Within HSE12s+SOC, Pd2LaCaAs2 in P-3m1 (+1.2% uniaxial strain along [11-20]) is found to have a volume per atom of 21.9 Å^3/atom. Within HSEsol, NbRu in Pmmn is found to have an electronic DOS in a window of about ±0.4 eV centered on the Fermi energy of 0.937 states/eV per atom. Au3AgLi4Se4 in C2/m (on the lattice of Li4AgAu3S4) was studied in GGA-PBEsol, where its calculated direct gap Eg,dir equals 1.003 eV. Within HSE06 hybrid DFT, hexagonal diamond Si in P63/mmc (-1% biaxial strain in the (11-20) plane) is found to have an a of 3.807 Å, a cell parameter along the c axis of 6.266 Å, a ρ of 2.355 g/cm3, a mean distance to the closest neighbouring atom of 2.335 Å, a min. Si–1NN distance of 2.335 Å and a longest Si–neighbour distance in the first coordination sphere of 2.351 Å. When unstrained Si (cubic, Fd-3m) is measured, the density is 2.33 g/cm³ (298 K). When unstrained Si (δ-Si, α-La type, P63/mmc) is measured, a = 3.8, c = 6.28 Å (decompressed from β-Si). Within EAM (force field), ordered W0.25Mo0.75 in Cmmm (remark: without LO-TO splitting) is found to have a top zone-centre optical mode of 280 cm^-1. Within MACE-MPA-0 (machine-learned potential), KCP in Cc is found to have a highest Gamma-point phonon wavenumber of the calculated cell of 1104 cm^-1. RuO4 in I-42m was studied in DFT-LDA, where its volume per atom equals 13.5 Å^3/atom. Within HSE06 hybrid DFT, Ag7Ir in Fm-3m is found to have an electronic DOS in a window of about ±0.2 eV centered on the Fermi energy of 0.301 states/eV per atom. Within GGA-PBEsol, InNb6V in Pm-3 is found to have a Poisson's ratio (Hill) of 0.322, a polycrystalline longitudinal sound velocity of 5.650 km/s, a vt (polycrystal) of 2.894 km/s and a Debye temperature from elastic constants of 372.1 K. Within DFT-LDA, Nb2Au in P4/nmm is found to have a volume per atom of 17.0 Å^3/atom. Within r2SCAN meta-GGA, Sr3Sc2Cu2O5Se2 in I4/mmm (remark: without LO-TO splitting) is found to have a top zone-centre optical mode of 748 cm^-1. ordered Sr0.25Ca0.75Ge in Cm was studied in r2SCAN meta-GGA, where its lowest zone-center optical phonon frequency (negative if imaginary) equals 86.93 cm^-1.